Simulation summary

r²SCAN+rVV10 run on Janus PtSSe (P3m1, trigonal), 2D slab, number of layers: 5 (remark: doubtful) finished: E_vac − E_F = 4.48 eV
r²SCAN+rVV10 run on Bi2InSbS2Te4, Pb substituting for Bi (site 2 of 2) in a sheet, 1 in 4 finished: E_vac − E_F = 5.59 eV
LDA run on FeMn₂O₆ (Cmce, orthorhombic), 2D slab, number of layers: 2 (remark: not the ground state) finished: E_vac − E_F = 7.54 eV
PBEsol run on manganese monoxide, (110) thin film, ca. 9 Å thick, outermost manganese exchanged for iron finished: E_vac − E_F = 3.66 eV
LDA run on Pb₂CGe(11-20) slab (R3m, rhombohedral), 8.2 Å thin film finished: E_vac − E_F = 4.10 eV
PW91 run on ZrSSe, neutral Se vacancy (site 2 of 3) in a sheet, 24-atom supercell (remark: doubtful) finished: E_vac − E_F = 4.98 eV
PBE run on aluminium, (0001) thin film, ca. 12 Å thick, outermost aluminum exchanged for nickel finished: E_vac − E_F = 4.57 eV
PBEsol run on O'3-NaNiO2 (C2/m), (100) surface, 7.5 Å film finished: E_vac − E_F = 5.72 eV
PBEsol run on CuSr₂O₂I₂, La substituting for Sr in a sheet, 25% La-doped (remark: doubtful) finished: E_vac − E_F = 4.42 eV
LDA run on monoclinic cobalt monogermanide(1 0 0) slab, 5.8 Å thin film finished: E_vac − E_F = 4.27 eV
PBE run on elemental silver, (0001) thin film, around 7 Å in thickness finished: E_vac − E_F = 4.50 eV
WC run on scandium(III) oxide, (0001) thin film, ca. 7 Å thick, outermost oxygen exchanged for sulfur finished: E_vac − E_F = 5.63 eV
LDA run on Au₃Pd, (111) thin film, ca. 9 Å thick, outermost gold exchanged for cadmium finished: E_vac − E_F = 4.81 eV
LDA run on ordered Hf₀.₅Zr₀.₅C(10-10) slab (R-3m, rhombohedral), 5.7 Å thin film finished: E_vac − E_F = 3.92 eV
PBE run on PtK₃O₂(1 0 0) slab (P4₂/mnm, tetragonal), 6.3 Å thin film finished: E_vac − E_F = 2.40 eV
PBE run on Nb2AsP (Imm2), (010) surface, 5.1 Å film finished: E_vac − E_F = 4.38 eV
AM05 run on CuCo(11-20) slab (R-3m, rhombohedral), 7.4 Å thin film finished: E_vac − E_F = 4.18 eV
r2SCAN run on CuSnO₂ (P4mm, tetragonal), 2D slab, number of layers: 2 finished: E_vac − E_F = 5.23 eV
PBEsol run on K, (001) film, about 8 Å thick, with Li for the outermost K finished: E_vac − E_F = 2.76 eV
PBE run on AgAu(11-20) slab (P-6m2, hexagonal), 8.8 Å thin film finished: E_vac − E_F = 4.57 eV
PBEsol run on Pb₃SiC₂, B substituting for C (4-fold site) in a sheet, 1 of 8 replaced (remark: doubtful) finished: E_vac − E_F = 4.52 eV
LDA run on ordered Ta₀.₅Nb₀.₅C(11-20) slab (P-6m2, hexagonal), 5.5 Å thin film finished: E_vac − E_F = 4.35 eV
PBEsol+SOC run on MoGeSi(1 1 0) slab (I4mm, tetragonal), 4.6 Å thin film finished: E_vac − E_F = 4.37 eV
LDA run on SnZrS₂Se₂ (Pm, monoclinic), 2D slab, number of layers: 2 (remark: doubtful) finished: E_vac − E_F = 6.28 eV